MgGaIO6 (P42nm) (atoms: as cut) was studied in G0W0 from r²SCAN, where its computed G₀W₀ quasiparticle band gap equals 3.64 eV. Within r²SCAN, Pt3Cu4Be16Ge (I-42m) is found to have a net spin moment of 0.0 μB per atom. Mg$_3$Ni$_4$O$_8$ (R$\bar{3}$m) was studied in r²SCAN+U, where its volume per atom equals 10 Å3/atom. Within r²SCAN+rVV10, the ZrNiGe (20$\bar{2}$1) surface (P$\bar{6}$2m) (NSP calculation) is found to have an electron work function of 4.2 eV. the CsZr$_4$O$_3$N$_3$ (001) surface (P2$_1$/m) was studied in the study of adsorption in HSE06+D4 (starting from r²SCAN's structures), where its CO adsorption energy (HSE06+D4) equals -0.10 eV. Within r²SCAN, NaLi$_3$S$_2$ (P2$_1$/m) is found to have a ρ$_{calc}$ of 1.90 g/cm3, a formation energy with respect to competing phases of 41 meV atom⁻¹ and a cohesive energy per atom of 3.37 eV atom⁻¹. TlSbTeO6 (P-31c) was studied in r²SCAN, where its heat of formation equals -1.2 eV atom⁻¹. NbMoS$_4$ (Pmmn) (NSP calculation) was studied in r²SCAN, where its volume per atom equals 19 Å3/atom.